| Compound | Space group | Theory | Remark | Result |
|---|---|---|---|---|
| Rb₃Co₂O₅ | P2₁/m, #11 | r2SCAN+U | the magnetic order is undecided | magnetization 0.06 T; FM stabilisation energy against the most favourable competing order -290 meV per magnetic atom |
| RbFeCl₄ | Cmcm, #63 | r2SCAN+U+rVV10 | - | magnetization 0.00 T; FM stabilisation energy against the most favourable competing order -157.3 meV per magnetic atom |
| K5Co3O8 | I-4 | r2SCAN+U | the magnetic order is undecided | magnetization 0.25 T; FM stabilisation energy against the most favourable competing order -206 meV per magnetic atom |
| CrV2O7 | C2 | r2SCAN+U | - | magnetization 0.18 T |
| NiSO₄ | Cmcm, #63 | r2SCAN+U | - | magnetization 0.00 T; FM stabilisation energy against the most favourable competing order -10 meV per magnetic atom |
| corundum-type V₂O₃ | - | r2SCAN+U | - | magnetization 0.00 T |
| NiVO3 | C2 | r2SCAN+U | - | magnetization 0.71 T; FM stabilisation energy against the most favourable competing order 1 meV per magnetic atom |
| alpha-Sr₂CrO₄ | I4/mmm, #139 | r2SCAN+U+rVV10 | - | magnetization 0.00 T; FM stabilisation energy against the most favourable competing order -61 meV per magnetic atom |